Computed values

DFT (r2SCAN) predicts that Be4CdTe5 (Pmn21) has a r2SCAN electronic dielectric constant of 7.14.

DFT (r2SCAN) predicts that BiPO4 (I41/amd) has a r2SCAN electronic dielectric constant of 3.93.

DFT (r2SCAN) gives SnAg2RaS4 (P3121) a r2SCAN electronic dielectric constant of 5.78.

DFT (r2SCAN) predicts that GeOsS (Pmn21) has a r2SCAN electronic dielectric constant of 16.20.

DFT (r2SCAN) gives Rb2TiO3 (Cmce) a r2SCAN electronic dielectric constant of 2.85.

DFT (r2SCAN) predicts that Zn2Be3Si5N10 (Pc) has a r2SCAN electronic dielectric constant of 4.50.

DFT (r2SCAN) gives AlGeAsO6 (P42nm) a r2SCAN electronic dielectric constant of 3.83.

DFT (r2SCAN) predicts that Th2CsAs3 (P-3m1) has a r2SCAN electronic dielectric constant of 9.95.

DFT (r2SCAN) gives Be2HgTe3 (Cc) a r2SCAN electronic dielectric constant of 8.54.

DFT (r2SCAN) predicts that W3SeF16 (P-1) has a r2SCAN electronic dielectric constant of 2.54.

DFT (r2SCAN) gives Zn2Pt2W3MoS16 (Cmm2) a r2SCAN electronic dielectric constant of 5.03.

DFT (r2SCAN) gives B2AsP (P-4m2) a r2SCAN electronic dielectric constant of 9.04.